crystal  symmetry  case  method  remark  result
LaNbPO  P4/nmm  -  SevenNet-l3i5 (machine-learned potential)  -  volume 19 A^3/atom
Au3InGaSb  P2_1/m  -  hybrid DFT (HSE06)  -  electronic DOS in a window of about ±0.4 eV centered on the Fermi energy 0.310 states/eV per atom
LiO2  Pbca  -  DFT (r2SCAN)  -  cell parameter a 5.117 Å; b-axis length 5.946 Å; c 7.373 Å; density 2.306 g/cm³; mean distance to the closest neighbouring atom 1.551 Å; minimum nearest-neighbour distance 1.338 Å
NbV7B8  C2  -  hybrid DFT (HSE06)  -  volume 9 A^3/atom
Pt2Ni2GeSi  P4mm  neutral germanium-on-nickel antisite defect (Ge(Ni)), 24-atom cell  TM  -  electronic DOS in a window of about ±0.4 eV centered on the Fermi energy 0.409 states/eV per atom
(101)-oriented K2RuCl4Br2 surface  I4/mmm  11.4 Å film  DFT (LDA)  doubtful: it includes the strain energy of another functional's geometry  surface energy 0.1 J/m²
CuInTeS  P1  -  B3LYP+SOC  -  volume 27 A^3/atom
Sc4Ir2PdZn  R-3m  gallium substituting for zinc (Ga(Zn)), 1 in 4  DFT (PBEsol)  -  substitution energy E_sub -0.3 eV
HfCo5  F-43m  Rh substituting for Co (16-fold site), 1 in 20  DFT (PBEsol)  -  substitution energy E_sub -0.7 eV
CdZn4S5  Cm  neutral interstitial hydrogen atom (H(i)), 30-atom cell  DFT (PBEsol)  -  net spin magnetisation per cell 0.926 μB; maximum local spin moment 0.142 μB
Pt3TeSSe4  P3m1  bismuth substituting for tellurium (Bi(Te)), 1 in 4  r2SCAN-L  -  electronic DOS in a window of about ±0.4 eV centered on the Fermi energy 0.240 states/eV per atom
CaPd7  Fm-3m  neutral missing palladium atom (v(Pd)) (next to 2 Ca and 10 Pd), 32-atom cell  optB86b-vdW  -  electronic DOS in a window of about ±0.4 eV centered on the Fermi energy 1.157 states/eV per atom
Li2CdGe  Fm-3m  neutral Ge vacancy, 32-atom cell  DFT (PBEsol)  doubtful  electronic DOS in a window of about ±0.4 eV centered on the Fermi energy 0.293 states/eV per atom
YLu3S4Te2  C2  -  DFT (PBEsol)  doubtful: it relaxed to a cell whose proportions differ from the given one's by over 8%  Voigt–Reuss–Hill shear modulus 26.64 GPa; E_Hill 67.86 GPa; highest Γ-point phonon frequency of the simulation cell 326.8 cm^-1; alloy formation enthalpy from the Immm parent compounds Lu2S2Te and Y2S2Te 1.041 meV atom⁻¹; Hill-averaged Poisson ratio 0.274; longitudinal wave speed c_L in a polycrystal 3.782 km/s
(11-20)-oriented KAuCl2 surface  P6_3/mmc  12.4 Å film  DFT (r2SCAN)  -  ionization energy 6.0 eV
LuY2Fe3Co6  R-3m  -  N12  doubtful: it includes the strain energy of another functional's geometry  formation energy per atom -0.2 eV/atom
(10-10)-oriented Pd2Bi surface  P-62m  13.3 Å film  DFT (PBEsol)  -  surface energy 1.0 J/m²
Ba2SH2  P-3m1  -  PET-OMAD-S (machine-learned potential)  without LO-TO splitting  maximum zone-center phonon frequency (no LO-TO splitting) 721 cm^-1
NbNiSi  Imma  neutral missing niobium atom (v(Nb)), 36-atom cell, from the pure elements  BEEF-vdW  doubtful: it includes the strain energy of another functional's geometry  formation energy E_f 2.9 eV
CsKAgSb  P21/m  -  hybrid DFT (HSE06)  -  calculated largest E_g near the Fermi energy 1.613 eV; calculated highest occupied to lowest unoccupied eigenvalue gap 1.613 eV
β-sodium disulfide  -  -  DFT (PBEsol)  doubtful  harmonic mean of the directional hole effective masses 0.893 m_e
Zr4RuAlC2  P-6m2  nitrogen substituting for carbon (N(C)), 1 in 8  DFT (r2SCAN)  -  substitution energy E_sub -1.9 eV
Zr2Nb  P4/nmm  neutral missing niobium atom (v(Nb)), 24-atom cell, Nb-rich  DFT (PBEsol)  -  formation energy E_f 2.1 eV
(101)-oriented Sc3PdGa2 surface  P4/mmm  9.4 Å film  PBEsol+DMFT  -  largest persistent d-electron local moment in the paramagnet 0.007 μB; largest instantaneous d-shell moment m_inst 0.748 μB; QP mass enhancement 1.000
Cd5Zn3S7Se  P3m1  neutral missing sulfur atom (v(S)) (site 6 of 7), 48-atom cell  hybrid DFT (HSE06)  -  calculated largest E_g near the Fermi energy 1.688 eV; calculated highest occupied to lowest unoccupied eigenvalue gap 1.688 eV
MgCd3S3Se  P1  copper substituting for cadmium (Cu(Cd)) (next to 3 S and 1 Se), 1 in 12  hybrid DFT (HSE06)  -  calculated largest E_g near the Fermi energy 1.077 eV; calculated highest occupied to lowest unoccupied eigenvalue gap 0.990 eV; net spin magnetisation per cell 1 μB; maximum local spin moment 0.518 μB
In2HfO5  Cmcm  (001) surface, 5.4 Å film  DFT (r2SCAN)  -  ionization energy 5.6 eV
SnHgS2  P-1  -  r2SCAN+SOC  -  electronic DOS in a window of about ±0.2 eV centered on the Fermi energy 0.326 states/eV per atom
(101)-oriented SmCo2Ge2 surface  I4/mmm  3.7 Å film  PBEsol+DMFT  -  largest persistent d-electron local moment in the paramagnet 0.393 μB; largest instantaneous d-shell moment m_inst 1.456 μB; QP mass enhancement 1.476
MnIr3Al2  P-3m1  Ge substituting for Al, 1 in 12  r2SCAN+rVV10  doubtful  net spin magnetisation per cell 26.04 μB
CuAg3P4Se4  Pm  -  DFT (r2SCAN)  -  alloy formation enthalpy from the Pnma parent compounds CuPSe and AgPSe 8.377 meV atom⁻¹
CdHg6SeTe2S4  Cm  -  DFT (r2SCAN)  -  density 7.309 g/cm³; mean distance to the closest neighbouring atom 2.601 Å; cell parameter a 31.01 Å; b-axis length 4.344 Å; c 6.116 Å; conventional unit-cell parameter β 101.2 deg